First-principles data

rutile-structured TiO2 with Ti-site co-substitution of 1 La and 1 Ta per 16-f.u. supercell, lowest-energy configuration found, relaxed to zero stress, space group P1, ideal rutile axes with a ≤ b, single domain at 0 K and constant strain | DFT (PBEsol) (remark: the same calculation in r2SCAN+rVV10 missed its lab check; the rutile cell is partly reconstructed; the rutile cell can't hold a distortion that may lower it; the cell is polar, so this may be a frozen ferroelectric's response; undoped rutile TiO2 comes out much too soft) | smallest principal component of the static permittivity tensor 56.5 | second-largest principal static dielectric constant 174 | largest principal static dielectric constant 201